Calculated properties

Cs2NiCl5 (I4mm) / DFT-r2SCAN / D_calc: 3.136 g/cm³ / ⟨dNN⟩: 2.573 Å / lattice parameter along the a axis: 7.303 Å / lattice constant c: 9.961 Å / mean separation ⟨d⟩ between cesium and its 10 closest neighbors: 3.617 Å
AgHg2GaS4 (I-42m) / DFT-r2SCAN / D_calc: 6.174 g/cm³ / ⟨dNN⟩: 2.393 Å / lattice parameter along the a axis: 5.842 Å / lattice constant c: 11.14 Å / mean separation ⟨d⟩ between sulfur and its 4 closest neighbors: 2.497 Å
hafnium titanium selenide HfTi₃Se₈ (P3̄m1) / r2SCAN+D3(BJ) / D_calc: 5.833 g/cm³ / ⟨dNN⟩: 2.566 Å / lattice parameter along the a axis: 7.188 Å / lattice constant c: 6.069 Å / mean separation ⟨d⟩ between hafnium and its 6 closest neighbors: 2.630 Å / mean separation ⟨d⟩ between titanium and its 6 closest neighbors: 2.561 Å
calcium magnesium yttrium oxide CaMgY₂O₈ (Cm) / DFT-r2SCAN / D_calc: 3.998 g/cm³ / ⟨dNN⟩: 1.886 Å / lattice parameter along the a axis: 13.65 Å / lattice parameter b: 3.672 Å / lattice constant c: 6.569 Å / interaxial angle β in the conventional cell: 110.9 degrees
Pd₂Se₃S (P3̄m1) / r2SCAN+D3(BJ) / D_calc: 6.944 g/cm³ / ⟨dNN⟩: 2.459 Å / lattice parameter along the a axis: 7.395 Å / lattice constant c: 4.866 Å / mean separation ⟨d⟩ between selenium and its 3 closest neighbors: 2.521 Å / mean separation ⟨d⟩ between sulfur and its 3 closest neighbors: 2.399 Å
Mg₂CdHgTe₂Se₂ (P1) / DFT-r2SCAN / D_calc: 5.201 g/cm³ / ⟨dNN⟩: 2.658 Å / lattice parameter along the a axis: 6.266 Å / lattice parameter b: 6.272 Å / lattice constant c: 7.687 Å / mean separation ⟨d⟩ between tellurium and its 4 closest neighbors: 2.807 Å
V3Nb2Cr2 (C2/m) / DFT-r2SCAN / D_calc: 7.473 g/cm³ / ⟨dNN⟩: 2.546 Å / lattice parameter along the a axis: 9.455 Å / lattice parameter b: 3.016 Å / lattice constant c: 6.990 Å / interaxial angle β in the conventional cell: 99.26 degrees
NiPd2Fe (P4/mmm) / DFT-PBEsol / D_calc: 10.50 g/cm³ / ⟨dNN⟩: 2.620 Å / mean separation ⟨d⟩ between nickel and its 12 closest neighbors: 2.636 Å / mean separation ⟨d⟩ between palladium and its 12 closest neighbors: 2.636 Å
In3TeF7 (Cm) / rev-vdW-DF2 / D_calc: 4.021 g/cm³ / ⟨dNN⟩: 2.213 Å / mean separation ⟨d⟩ between tellurium and its 3 closest neighbors: 2.801 Å
Cd₂Zn₃Hg₃S₆Se₂ (P1) / DFT-PBEsol / D_calc: 6.036 g/cm³ / ⟨dNN⟩: 2.406 Å / lattice parameter along the a axis: 7.772 Å / lattice parameter b: 7.787 Å / lattice constant c: 8.104 Å / mean separation ⟨d⟩ between zinc and its 4 closest neighbors: 2.373 Å
SrAl2S4 (Cccm) / DFT-r2SCAN / D_calc: 2.704 g/cm³ / ⟨dNN⟩: 2.374 Å / lattice parameter along the a axis: 5.927 Å / lattice parameter b: 10.56 Å / lattice constant c: 10.59 Å / mean separation ⟨d⟩ between strontium and its 8 closest neighbors: 3.152 Å
B₄AsP₃ (P4̄3m) / DFT-PBEsol / D_calc: 3.638 g/cm³ / ⟨dNN⟩: 1.977 Å / lattice parameter along the a axis: 4.584 Å / mean separation ⟨d⟩ between phosphorus and its 4 closest neighbors: 1.968 Å / mean separation ⟨d⟩ between arsenic and its 4 closest neighbors: 2.037 Å